Calculated properties

With r²SCAN+U, we obtain for the copper gallium vanadium oxide Cu₃Ga₂VO₆ [Cmcm] a shear modulus of 59 GPa and a Young's modulus of 158 GPa.